Calculated properties

At the r2SCAN+rVV10 level, polar Pca2₁ ZrO2 containing Ba on 3.12% of cation sites together with compensating O-site vacancies on 1.56% of O sites (+2% biaxially strained (111) film, disorder represented by a single Zr31BaO63 SQS, concerted polarization flip, polar and spacer layers exchanging roles) (remark: not checked against measurements) shows an energy barrier to polarisation reversal, ΔE_b of 39.3 meV per formula unit, an E_reversed − E_initial (dopants fixed in place) of 18.3 meV per formula unit, a P_sp (half the switching charge along c) of 44.0 μC/cm2 and an OOP spontaneous polarization of 25.0 μC/cm2.
At the HSE06 on r2SCAN+rVV10 geometries level, wurtzite AlN with In on 33.3% of the cation sites ((0001) film at -1% biaxial strain, one quasi-random Al32In16N48 cell, uniform polarization reversal through the layered hexagonal structure) (remark: not checked against measurements) shows an energy barrier to polarisation reversal, ΔE_b of 582.6 meV per formula unit.
According to DFT-r2SCAN, dysprosium-doped wurtzite GaN (8.33% of cation sites) (zero stress, single Ga44Dy4N48 SQS, lowest-energy unconstrained switching path found, 48 f.u. reversed) (remark: not checked against measurements) has an energy barrier to polarisation reversal, ΔE_b of 95.9 meV per formula unit.
According to DFT-PBEsol, Mg-Ta co-doped wurtzite GaN with 33.3% Mg and 16.7% Ta on the cation sites (zero stress, single Ga24Mg16Ta8N48 SQS, lowest-energy unconstrained switching path found, 48 f.u. reversed) (remark: not checked against measurements) has an energy barrier to polarisation reversal, ΔE_b of 45.8 meV per formula unit.
At the r2SCAN+rVV10 level, polar orthorhombic (Pca21) ZrO2 with Ca on 3.12% of the cation sites and compensating vacancies on 1.56% of the O sites ((111) film at +2% biaxial strain, one quasi-random Zr31CaO63 cell, uniform polarization reversal through the tetragonal structure) (remark: not checked against measurements) shows an energy barrier to polarisation reversal, ΔE_b of 18.2 meV per formula unit, an E_reversed − E_initial (dopants fixed in place) of 7.8 meV per formula unit, a P_sp (half the switching charge along c) of 42.3 μC/cm2 and an OOP spontaneous polarization of 24.0 μC/cm2.
According to DFT (LDA), vacancy-compensated Ca-doped wurtzite Al0.75Sc0.25N (Ca on 6.25% of cation sites, vacancies on 2.08% of N sites) (no applied stress, one quasirandom Al33Sc12Ca3N47 supercell, single-domain homogeneous reversal by way of the h-BN-type structure) (remark: not checked against measurements) has an energy barrier to polarisation reversal, ΔE_b of 54.3 meV per formula unit, an E_reversed − E_initial (dopants fixed in place) of 17.0 meV per formula unit and a P_sp (half the switching charge along c) of 100.1 μC/cm2.
According to DFT-r2SCAN, indium-doped wurtzite AlN (41.7% of cation sites) (no applied stress, one quasirandom Al28In20N48 supercell, single-domain homogeneous reversal by way of the h-BN-type structure) (remark: not checked against measurements) has an energy barrier to polarisation reversal, ΔE_b of 356.2 meV per formula unit, an E_reversed − E_initial (dopants fixed in place) of -1.3 meV per formula unit and a P_sp (half the switching charge along c) of 123.0 μC/cm2.
According to DFT-r2SCAN, HfO2 in the polar orthorhombic Pca2_1 structure with La replacing 6.25% and Gd replacing 6.25% of the cations, charge-balanced by vacancies on 3.12% of the O sites (cell relaxed to zero stress, single Hf28La2Gd2O62 SQS, all units switched together through Pbcm, oxygen penetrating the cation planes) (remark: not checked against measurements) has an energy barrier to polarisation reversal, ΔE_b of 171.3 meV per formula unit, an E_reversed − E_initial (dopants fixed in place) of -2.3 meV per formula unit and a P_sp (half the switching charge along c) of 71.6 μC/cm2.
At the DFT-PBEsol level, polar Pca2₁ ZrO2 containing Al on 6.25% of cation sites together with compensating O-site vacancies on 1.56% of O sites (+1% biaxially strained (111) film, disorder represented by a single Zr30Al2O63 SQS, concerted polarization flip, polar and spacer layers exchanging roles) (remark: not checked against measurements) shows an energy barrier to polarisation reversal, ΔE_b of 29.1 meV per formula unit, an E_reversed − E_initial (dopants fixed in place) of 25.6 meV per formula unit and a P_sp (half the switching charge along c) of 39.0 μC/cm2.
At the DFT (LDA) level, ZrO2 in the polar orthorhombic Pca2_1 structure with Gd replacing 6.25% and Ti replacing 3.12% of the cations, charge-balanced by vacancies on 1.56% of the O sites (zero stress, single Zr29Gd2TiO63 SQS, lowest-energy unconstrained switching path found, 32 f.u. reversed) (remark: not checked against measurements) shows an energy barrier to polarisation reversal, ΔE_b of 11.1 meV per formula unit.
According to DFT-PBEsol, polar orthorhombic (Pca21) HfO2 with Si on 6.25% of the cation sites (0% biaxially strained (111) film, disorder represented by a single Hf30Si2O64 SQS, concerted polarization flip, polar and spacer layers exchanging roles) (remark: not checked against measurements; another path to the same state is lower) has an energy barrier to polarisation reversal, ΔE_b of 38.5 meV per formula unit.
According to DFT-r2SCAN, polar Pca2₁ HfO2 with cation-site fractions of 12.5% La and 6.25% Mo (cell relaxed to zero stress, single Hf26La4Mo2O64 SQS, all units switched together through Pbcm, oxygen penetrating the cation planes) (remark: not checked against measurements) has an energy barrier to polarisation reversal, ΔE_b of 175.8 meV per formula unit, an E_reversed − E_initial (dopants fixed in place) of 0.5 meV per formula unit and a P_sp (half the switching charge along c) of 76.6 μC/cm2.
At the DFT-PBEsol level, polar Pca2₁ ZrO2 containing Gd on 6.25% of cation sites together with compensating O-site vacancies on 1.56% of O sites (film orientation (111), biaxial strain -1%, one Zr30Gd2O63 SQS, switching path: uniform, via tetragonal) (remark: not checked against measurements) shows an energy barrier to polarisation reversal, ΔE_b of 30.8 meV per formula unit, an E_reversed − E_initial (dopants fixed in place) of 17.1 meV per formula unit and a P_sp (half the switching charge along c) of 50.0 μC/cm2.
At the DFT-r2SCAN level, wurtzite AlN with Sc on 41.7% of the cation sites, with the dopants confined to every second basal plane (stress-free, Al28Sc20N48 cell, lowest unconstrained path found for polarization reversal in 48 formula units) (remark: not checked against measurements) shows an energy barrier to polarisation reversal, ΔE_b of 68.2 meV per formula unit.
According to HSE06 on r2SCAN+rVV10 geometries, Gd/F co-substituted polar orthorhombic Hf0.5Zr0.5O2, Gd at 3.12% of the cation sublattice and F at 1.56% of the anion sublattice (zero stress, single Zr16Hf15GdO63F SQS, lowest-energy unconstrained switching path found, 32 f.u. reversed) (remark: not checked against measurements) has an energy barrier to polarisation reversal, ΔE_b of 65.3 meV per formula unit.
According to RPA@r2SCAN on r2SCAN+rVV10 geometries, ZrO2 in the polar orthorhombic Pca2_1 phase ((001) film, ε_biax = 0%, homogeneous ferroelectric switching with a tetragonal intermediate structure) (remark: not checked against measurements) has an energy barrier to polarisation reversal, ΔE_b of 48.1 meV per formula unit.
At the DFT-PBEsol level, boron-doped wurtzite Al0.75Sc0.25N (8.33% of cation sites) (zero stress, single Al32Sc12B4N48 SQS, lowest-energy unconstrained switching path found, 48 f.u. reversed) (remark: not checked against measurements) shows an energy barrier to polarisation reversal, ΔE_b of 42.3 meV per formula unit.
At the r2SCAN+rVV10 level, polar Pca2₁ ZrO2 with cation-site fractions of 3.12% Ga and 3.12% Ta (cell relaxed to zero stress, single Zr30GaTaO64 SQS, all units switched together through Pbcm, oxygen penetrating the cation planes) (remark: not checked against measurements) shows an energy barrier to polarisation reversal, ΔE_b of 126.7 meV per formula unit, an E_reversed − E_initial (dopants fixed in place) of -1.1 meV per formula unit and a P_sp (half the switching charge along c) of 69.4 μC/cm2.
According to r2SCAN+rVV10, polar orthorhombic (Pca21) Hf0.5Zr0.5O2 with Ti on 9.38% of the cation sites (stress-free, one quasi-random Zr15Hf14Ti3O64 cell, lowest unconstrained path found for polarization reversal in 32 formula units) (remark: not checked against measurements; may be too low; the saddle is unconfirmed) has an energy barrier to polarisation reversal, ΔE_b of 32.3 meV per formula unit.
At the DFT (LDA) level, wurtzite AlN with B on 16.7% of the cation sites ((0001) film at -3% biaxial strain, one quasi-random Al40B8N48 cell, lowest unconstrained path found for polarization reversal in 48 formula units) (remark: not checked against measurements) shows an energy barrier to polarisation reversal, ΔE_b of 91.1 meV per formula unit.
According to HSE06 on r2SCAN+rVV10 geometries, wurtzite-structure ZnO ((0001) film under -2% biaxial strain, lowest of the unconstrained polarization-reversal paths found, 48 f.u. reversed) (remark: not checked against measurements) has an energy barrier to polarisation reversal, ΔE_b of 67.6 meV per formula unit.
According to HSE06 on r2SCAN+rVV10 geometries, gadolinium-doped wurtzite AlN (33.3% of cation sites) ((0001) epitaxial film, biaxial strain of 0%, alloy modelled by one Al32Gd16N48 SQS, spatially uniform P reversal passing through hexagonal BN-like layers) (remark: not checked against measurements) has an energy barrier to polarisation reversal, ΔE_b of 368.4 meV per formula unit.
According to DFT-r2SCAN, polar orthorhombic (Pca21) Hf0.5Zr0.5O2 with Ti on 6.25% of the cation sites (-2% biaxially strained (001) film, disorder represented by a single Hf15Zr15Ti2O64 SQS, concerted polarization flip via Pbcm as the oxygens pass between cations from one side of their plane to the other) (remark: not checked against measurements) has an energy barrier to polarisation reversal, ΔE_b of 129.7 meV per formula unit, an E_reversed − E_initial (dopants fixed in place) of 0.5 meV per formula unit and a P_sp (half the switching charge along c) of 66.7 μC/cm2.
According to DFT-r2SCAN, lanthanum-doped wurtzite Al0.75Sc0.25N (16.7% of cation sites) (zero stress, single Al28Sc12La8N48 SQS, lowest-energy unconstrained switching path found, 48 f.u. reversed) (remark: not checked against measurements; the path passes a structure below both polar states) has an energy barrier to polarisation reversal, ΔE_b of 18.3 meV per formula unit.